trigonal Sn2HgSeTe2 (space group #164) was studied in PBE, where its formation energy per atom equals -0.23 eV/atom. Within r2SCAN+rVV10, trigonal ZrSi3C2Ge2 (space group #156) (remark: doubtful: it includes the strain energy of another functional's geometry) is found to have a formation energy per atom of 0.08 eV/atom.